DFT results

Formula & Space group & Method & Remark & Bulk over shear modulus & Longitudinal sound speed [km/s] & Transverse sound speed [km/s] & Mean sound speed [km/s] & Debye temperature [K] & Minimum lattice thermal conductivity [W/(m K)] \\
\hline
C$_{18}$H$_{28}$N$_4$O$_8$ & P$\bar{1}$, #2 & r2SCAN+rVV10 & - & 1.67 & 3.81 & 2.20 & 2.44 & 353 & 1.1 \\
hexagonal Sb$_2$Te & P$\bar{3}$m1, #164 & r2SCAN+rVV10 & metallic, and in good metals electrons carry most of the heat & 1.53 & 3.21 & 1.90 & 2.10 & 198 & 0.39 \\
SrSc5Al3 & P63/mcm & r²SCAN & metallic, and in good metals electrons carry most of the heat & 1.38 & 6.10 & 3.71 & 4.10 & 428 & 0.93 \\
AlRh$_3$Sc$_2$ & Cmmm, #65 & r²SCAN & metallic, and in good metals electrons carry most of the heat & 2.21 & 5.91 & 3.14 & 3.51 & 420 & 1.1 \\
copper cadmium germanium sulfide (Cu$_2$CdGeS$_4$) & I$\bar{4}$2m, #121 & r²SCAN & - & 2.60 & 5.03 & 2.54 & 2.85 & 313 & 0.77 \\
Sn$_2$In$_2$S$_3$ & C2/c, #15 & r2SCAN+rVV10 & metallic, and in good metals electrons carry most of the heat & 1.51 & 3.15 & 1.87 & 2.07 & 211 & 0.45 \\
CrSnF4 & C2/c & r2SCAN+U & - & 1.93 & 3.40 & 1.88 & 2.09 & 256 & 0.67 \\
Nb4VO12 & P1 & r2SCAN+U & - & 1.58 & 5.93 & 3.48 & 3.85 & 493 & 1.3 \\
GaInMn$_4$C$_2$ & P$\bar{6}$m2, #187 & r²SCAN & metallic, and in good metals electrons carry most of the heat & 1.67 & 6.00 & 3.46 & 3.84 & 498 & 1.4 \\
Ga$_2$CrNb$_3$C$_2$ & P3m1, #156 & r²SCAN & metallic, and in good metals electrons carry most of the heat & 1.74 & 6.46 & 3.69 & 4.10 & 507 & 1.3 \\
Cu$_4$PdSi & C2/m, #12 & r²SCAN & metallic, and in good metals electrons carry most of the heat & 4.03 & 5.04 & 2.18 & 2.46 & 318 & 0.99 \\
SrMgSe2 & R-3m & r2SCAN+rVV10 & - & 1.73 & 4.69 & 2.68 & 2.98 & 303 & 0.65 \\
Sr2NiRhO6 & I4/m & r2SCAN+U & - & 2.86 & 6.01 & 2.93 & 3.30 & 429 & 1.3 \\
Ca$_4$Te$_2$SeS & P2/m, #10 & r2SCAN+rVV10 & - & 1.48 & 4.87 & 2.90 & 3.21 & 315 & 0.64 \\
CuMg2AlSe4 & I-42m & r²SCAN & - & 2.65 & 4.71 & 2.36 & 2.65 & 274 & 0.63 \\
Ti$_2$Se$_3$S & P$\bar{3}$m1, #164 & r2SCAN+rVV10 & metallic, and in good metals electrons carry most of the heat & 1.46 & 3.88 & 2.32 & 2.57 & 276 & 0.62 \\
SnSc$_2$O$_2$ & I4/mmm, #139 & r²SCAN & metallic, and in good metals electrons carry most of the heat & 2.44 & 5.15 & 2.65 & 2.97 & 343 & 0.88 \\
CaPd2Bi & Fm-3m & r²SCAN & metallic, and in good metals electrons carry most of the heat & 3.62 & 3.51 & 1.57 & 1.78 & 194 & 0.50 \\
AlGa$_2$La & Amm2, #38 & r²SCAN & metallic, and in good metals electrons carry most of the heat & 1.53 & 4.69 & 2.77 & 3.07 & 327 & 0.73 \\
Ga$_2$NiHf & I4mm, #107 & r²SCAN & metallic, and in good metals electrons carry most of the heat & 1.80 & 4.99 & 2.82 & 3.13 & 379 & 0.97 \\
Mo$_2$MgSi$_2$ & P4/mbm, #127 & r²SCAN & metallic, and in good metals electrons carry most of the heat & 1.51 & 7.48 & 4.44 & 4.92 & 600 & 1.5 \\
NiGeP & Pmn2$_1$, #31 & r²SCAN & metallic, and in good metals electrons carry most of the heat & 1.52 & 6.34 & 3.76 & 4.16 & 509 & 1.3 \\
HfZrGe2O8 & I-4m2 & r²SCAN & - & 2.35 & 7.28 & 3.79 & 4.24 & 556 & 1.6 \\
Ba5Mg4Zn & P4/mmm & r²SCAN & metallic, and in good metals electrons carry most of the heat & 1.47 & 3.09 & 1.85 & 2.05 & 178 & 0.32 \\